Computed values

formula & theory & remark & Schottky barrier Φ$_n$ [eV] & Schottky barrier Φ$_p$ [eV] \\
\hline
Hf$_2$Si(001)/AlP(110) interface & r²SCAN+rVV10 with HSE06 band edges & this method failed a lab check: a barrier's change between two metals on one substrate & 0.869 & 1.40 \\